Simulation summary

With DFT-LDA, we obtain for β-IrTi (No. 221) (pressure: 8 GPa) an average DOS within approximately ±0.2 eV of the Fermi level of 1.693 states/eV per atom.